EAM (force field) predicts that Ag4CuAl5 (space group P-6m2) (remark: doubtful: it relaxed to a cell whose proportions differ from the given one's by over 8%) has a polycrystalline shear modulus in the Voigt-Reuss-Hill approximation of 31.07 GPa, a Hill Young's modulus E_H of 85.04 GPa, a single-crystal elastic constant C11 of 170.3 GPa, a single-crystal elastic constant C12 of 97.65 GPa, a single-crystal elastic constant C13 of 71.80 GPa and a single-crystal elastic constant C33 of 153.6 GPa.
hybrid DFT (HSE06) gives Mn3Ga2Al (space group No. 65) (remark: doubtful) a polycrystalline shear modulus in the Voigt-Reuss-Hill approximation of 39.33 GPa, a Hill Young's modulus E_H of 98.28 GPa, a ν (Hill average) of 0.249, a longitudinal sound speed in the polycrystalline material of 4.548 km/s, a polycrystalline shear wave velocity of 2.628 km/s and a Debye temperature derived from elastic moduli of 344.0 K.